amorphous gallium-zinc oxide (5:1 Ga:Zn), metal atom (of those within 4 Å) whose 1s level changes most at an O vacancy (charge +2) | HSE06 ΔSCF on r²SCAN geometries (remark: not checked against measurements; a learned potential made the glass; without the cell's charged background, about 0.2 eV higher per unit of positive charge; some sites include a lasting rearrangement of the glass) | mean Ga 2p core-level binding-energy shift over 28 Ga sites (relative to the Ga mean in the defect-free film) 0.53 eV | minimum Ga 2p core-level binding-energy shift over 28 Ga sites (relative to the Ga mean in the defect-free film) -0.20 eV | Ga 2p core-level shift (CLS) from the mean Ga 2p BE of the defect-free film, maximum across the 28 sites that are Ga 1.29 eV | average Ga 2p chemical shift for gallium bonded to 4 O (22 sites, relative to the mean gallium binding energy in the defect-free film) 0.60 eV | average Ga 2p chemical shift for gallium bonded to 5 O (5 sites, relative to the mean gallium binding energy in the defect-free film) 0.09 eV
a-In–Ga–Zn–O with cation ratio In:Ga:Zn = 1:4:1, Ga atom (with a share of the trapped electrons; neighbours O at 1.91, 1.92 and 1.95 Å; nearest metal Zn at 2.41 Å; 1.73 Å from the defect) at an O vacancy holding one H (charge -1; as H on metal; the missing O was bonded to 2 Ga and 1 Zn; nearest metals Zn at 1.6 Å, Ga at 1.7 Å, Ga at 1.9 Å, Ga at 3.2 Å and Ga at 3.2 Å) | r²SCAN ΔSCF (remark: not checked against measurements; a learned potential made the glass; metals trap two of the electrons, and in HSE06 such forms are almost never as stable as charge +1; without the cell's charged background, about 0.2 eV higher per unit of positive charge) | Ga 2p binding energy relative to the average for gallium in the defect-free film -0.44 eV
amorphous indium-gallium oxide (2:1 In:Ga), Ga atom (with a share of the trapped electrons; neighbours O at 1.87, 1.95 and 1.97 Å; nearest metal In at 2.65 Å; 1.81 Å from the defect) at an O vacancy holding one H (charge -1; as H on metal; the missing O was bonded to 2 In and 1 Ga; nearest metals In at 1.6 Å, Ga at 1.8 Å, In at 2.2 Å, In at 3.5 Å and In at 3.5 Å) | HSE06 ΔSCF on r²SCAN geometries (remark: not checked against measurements; a learned potential made the glass; it may ionize in a larger cell; metals trap two of the electrons, and in HSE06 such forms are almost never as stable as charge +1; without the cell's charged background, about 0.2 eV higher per unit of positive charge) | Ga 2p binding energy relative to the average for gallium in the defect-free film -0.44 eV